1. a-SiO2 with a surface OH coverage of 4.1 per nm², reaction O-[C3H9Si]* + WF6 → O-WF5* + [C3H9Si]F at a full inhibitor layer of (dimethylamino)trimethylsilane (bound by SiMe3(NMe2) + H* → SiC3H9* + C2H7N; 2.8 per nm²), surface cell area 1.45 nm², p = 10 Pa: transition-state theory on ωB97M-V//r2SCAN+rVV10 (remark: not checked against measurements; one patch of a glass that a learned potential made; the slab has a lower form; with estimated vibrations) log10 of the net rate per site in s⁻¹, ignoring competing reactions (250 °C) -12.2, log10 of the net rate per site in s⁻¹, ignoring competing reactions (400 °C) -9.7, log10 of the net rate per site in s⁻¹, ignoring competing reactions (550 °C) -8.1
2. amorphous Si3N4 with 4.3 NH2 and 4.3 NH per nm², reaction N-H* + MoO2Cl2 → N-MoO2Cl* + HCl at a full inhibitor layer of acetic acid (bound by AcOH + NH2* → C2H3O2* + NH3; 4.3 per nm²), 1.16 nm² cell, gas at 10 Pa: transition-state theory on HSE06-D3(BJ)//r2SCAN+rVV10 (remark: not checked against measurements; its edge-sharing tetrahedra may be unusually reactive; one patch of a glass that a learned potential made; the slab has a lower form; with estimated vibrations) log10 of the net rate per site in s⁻¹, ignoring competing reactions (250 °C) -3.5, log10 of the net rate per site in s⁻¹, ignoring competing reactions (400 °C) -2.8, log10 of the net rate per site in s⁻¹, ignoring competing reactions (550 °C) -2.3
3. clean Mo(110) surface, reaction [C5H7O2]* + MoO2Cl2 → Cl* + [C5H7O2]MoO2Cl* at a full inhibitor layer of acetylacetone (enol) (bound by Hacac → C5H7O2* + ½ H2; 3.3 per nm²), surface cell area 1.54 nm², p = 10 Pa: transition-state theory on rev-vdW-DF2//r2SCAN+rVV10 (remark: not checked against measurements; an unconfirmed saddle; the adsorbed precursor is ionized, so this holds only at about one per cell; the product can fall back, so it assumes a further step that takes 1 s; with estimated vibrations) log10 of the net rate per site in s⁻¹, ignoring competing reactions (250 °C) -12.4, log10 of the net rate per site in s⁻¹, ignoring competing reactions (400 °C) -12.8, log10 of the net rate per site in s⁻¹, ignoring competing reactions (550 °C) -13.1
4. clean C54-TiSi2(001), reaction [C5H4N]* + MoO2Cl2 → Cl* + [C5H4N]MoO2Cl* at a full inhibitor layer of pyridine (bound by pyridine → C5H4N* + H*; 3.8 per nm²), surface cell area 1.57 nm², p = 10 Pa: transition-state theory on r2SCAN+rVV10 (remark: not checked against measurements; from a constrained structure, not a true saddle; the adsorbed precursor is ionized, so this holds only at about one per cell; the product can fall back, so it assumes a further step that takes 1 s; the slab has a lower form; with estimated vibrations) log10 of the net rate per site in s⁻¹, ignoring competing reactions (250 °C) -12.3, log10 of the net rate per site in s⁻¹, ignoring competing reactions (400 °C) -12.6, log10 of the net rate per site in s⁻¹, ignoring competing reactions (550 °C) -12.9
5. bare W(110), reaction Hf(NEtMe)4 → C12H31HfN4* + H* (by C-H scission; Hf(NEtMe)4 = tetrakis(ethylmethylamido)hafnium) at a full inhibitor layer of 3-hexyne (bound by hexyne → C6H9* + ½ H2; 3.4 per nm²), less one molecule per cell,, 1.48 nm² cell, gas at 10 Pa: transition-state theory on r2SCAN+rVV10 (remark: not checked against measurements; assumes that the H is carried off; with estimated vibrations) log10 of the net rate per site in s⁻¹, ignoring competing reactions (150 °C) -2.3, log10 of the net rate per site in s⁻¹, ignoring competing reactions (250 °C) -3.2, log10 of the net rate per site in s⁻¹, ignoring competing reactions (350 °C) -3.9
6. bare Pt(111), reaction [C4H9S]* + HfCl4 → Cl* + [C4H9S]HfCl3 at a full inhibitor layer of butanethiol (bound by BuSH → C4H9S* + ½ H2; 5.4 per nm²), less one molecule per cell,, 1.67 nm² cell, gas at 10 Pa: transition-state theory on rev-vdW-DF2//r2SCAN+rVV10 (remark: not checked against measurements; no saddle was found; the products lie above the transition state; with estimated vibrations) log10 of the net rate per site in s⁻¹, ignoring competing reactions (150 °C) -4.6, log10 of the net rate per site in s⁻¹, ignoring competing reactions (250 °C) -2.5, log10 of the net rate per site in s⁻¹, ignoring competing reactions (350 °C) -1.1
7. a-Al2O3 with a surface OH coverage of 7.2 per nm², reaction O-H* + Mo(NtBu)2(NMe2)2 → O-Mo(NtBu)2(NMe2)* + HNMe2 (Mo(NtBu)2(NMe2)2 = bis(tert-butylimido)bis(dimethylamido)molybdenum) at a full inhibitor layer of butylphosphonic acid (bound by BuPO3H2 + OH* → PC4H10O3* + H2O; 5.4 per nm²), less one molecule per cell,, surface cell area 1.11 nm², p = 10 Pa: transition-state theory on r2SCAN+rVV10 (remark: not checked against measurements; crowded by its periodic images; from a constrained structure, not a true saddle; one patch of a glass that a learned potential made; the final products' energy is unknown; the reference layer relaxed to a lower form; the slab has a lower form; with estimated vibrations) log10 of the net rate per site in s⁻¹, ignoring competing reactions (150 °C) -95.4, log10 of the net rate per site in s⁻¹, ignoring competing reactions (250 °C) -78.3, log10 of the net rate per site in s⁻¹, ignoring competing reactions (350 °C) -66.6
8. a-HfO2 with a surface OH coverage of 6.7 per nm², reaction C4H12NOSi* + H* → C4H13NOSi at a full inhibitor layer of bis(dimethylamino)dimethylsilane (bound by SiMe2(NMe2)2 + H* → SiC4H12N* + C2H7N; 1.7 per nm²), supercell area of 1.19 nm²: transition-state theory on rev-vdW-DF2//r2SCAN+rVV10 (remark: r2SCAN+rVV10 missed its lab check on layers' densities and losses; one patch of a glass that a learned potential made) log10 of the net rate per site in s⁻¹, ignoring competing reactions (150 °C) -9.0, log10 of the net rate per site in s⁻¹, ignoring competing reactions (250 °C) -3.6, log10 of the net rate per site in s⁻¹, ignoring competing reactions (350 °C) 0.0, log10 of the net rate per site in s⁻¹, ignoring competing reactions (450 °C) 2.6
9. clean Cu(111) surface, reaction benzotriazole → C6H4N3* + H* (by C-H scission), surface cell area 0.88 nm², p = 10 Pa: transition-state theory on rev-vdW-DF2//r2SCAN+rVV10 (remark: this method missed its lab check on sticking probabilities; assumes that the H is carried off; with estimated vibrations) log10 of the net rate per site in s⁻¹, ignoring competing reactions (150 °C) -3.4, log10 of the net rate per site in s⁻¹, ignoring competing reactions (250 °C) -2.8, log10 of the net rate per site in s⁻¹, ignoring competing reactions (350 °C) -2.4, log10 of the net rate per site in s⁻¹, ignoring competing reactions (450 °C) -2.0
10. clean Ru(0001) surface, reaction HfCp(NMe2)3 → C11H22HfN3* + H* (by C-H scission; HfCp(NMe2)3 = (cyclopentadienyl)tris(dimethylamido)hafnium) at a full inhibitor layer of 1,3-dimethylimidazol-2-ylidene (bound by IMe → C5H7N2* + ½ H2; 3.8 per nm²), surface cell area 1.57 nm², p = 10 Pa: transition-state theory on optB88-vdW//r2SCAN+rVV10 (remark: not checked against measurements; from a constrained structure, not a true saddle; the final products' energy is unknown; with estimated vibrations) log10 of the net rate per site in s⁻¹, ignoring competing reactions (150 °C) -43.6, log10 of the net rate per site in s⁻¹, ignoring competing reactions (250 °C) -36.6, log10 of the net rate per site in s⁻¹, ignoring competing reactions (350 °C) -31.8
11. clean TiN(100), reaction [C2H5O]* + Ru(PhEt)(Et-chd) → [C2H5O]Ru(PhEt)* + Et-chd (Ru(PhEt)(Et-chd) = (1-ethyl-1,4-cyclohexadiene)(ethylbenzene)ruthenium) at a full inhibitor layer of ethanol (bound by EtOH → C2H5O* + ½ H2; 6.7 per nm²), surface cell area 1.78 nm², p = 10 Pa: transition-state theory on rev-vdW-DF2//r2SCAN+rVV10 (remark: not checked against measurements; from a constrained structure, not a true saddle; its electronic state is in doubt; the final products' energy is unknown; with estimated vibrations) log10 of the net rate per site in s⁻¹, ignoring competing reactions (150 °C) -68.6, log10 of the net rate per site in s⁻¹, ignoring competing reactions (250 °C) -55.8, log10 of the net rate per site in s⁻¹, ignoring competing reactions (350 °C) -47.0
12. Si(100)-(2×1), with one H on each dimer atom, reaction TiI4 → TiI3* + I* (opening one of the surface's Si-Si bonds), 1.18 nm² cell, gas at 10 Pa: transition-state theory on optB88-vdW//r2SCAN+rVV10 (remark: r2SCAN+rVV10 missed its lab check on sticking probabilities; the product can fall back, so it assumes a further step that takes 1 s; with estimated vibrations) log10 of the net rate per site in s⁻¹, ignoring competing reactions (150 °C) -19.1, log10 of the net rate per site in s⁻¹, ignoring competing reactions (250 °C) -18.2, log10 of the net rate per site in s⁻¹, ignoring competing reactions (350 °C) -17.6, log10 of the net rate per site in s⁻¹, ignoring competing reactions (450 °C) -17.1